With r2SCAN, we obtain for SrSn3 (R-3m) a heat of formation of -0.4 eV atom⁻¹. With r2SCAN, we obtain for ordered AgGa0.5Al0.5O2 (P-3m1) a heat of formation of -1.8 eV atom⁻¹. Calculations on Mg5O2(AsO4)2 (P-1) with r²SCAN+U yield a heat of formation of -2.4 eV atom⁻¹. With r²SCAN+rVV10, we obtain for Li2SrBr4 (Pnma) a heat of formation of -2.0 eV atom⁻¹. Calculations on Bi3TiNbO9 (bismuth titanate niobate) (P2_1) with r²SCAN+rVV10 yield a heat of formation of -2.3 eV atom⁻¹. With HSE06, we obtain for Ca3Al2O6 (C3A) (R-3) a heat of formation of -3.1 eV atom⁻¹. As measured, Ca3Al2O6 (Pa-3) has a formation enthalpy of -3600 kJ/mol (298 K). With r²SCAN+U+rVV10, we obtain for Cu3(OH)2F4 (P2_1/c) a heat of formation of -1.5 eV atom⁻¹. With r2SCAN, we obtain for Rb2Cd(CO3)2 (R-3m) a heat of formation of -1.7 eV atom⁻¹. With r²SCAN+U, we obtain for Pr2MnTiO6 (P2_1/c) a heat of formation of -3.3 eV atom⁻¹. Calculations on TiTaMo (I4mm) with r²SCAN+rVV10 yield a heat of formation of -0.1 eV atom⁻¹. With r2SCAN, we obtain for Mn3Fe3Ga2 (P-4m2) a heat of formation of -0.1 eV atom⁻¹. Calculations on Pt6AuZn5 (Immm) with r2SCAN yield a heat of formation of -0.5 eV atom⁻¹.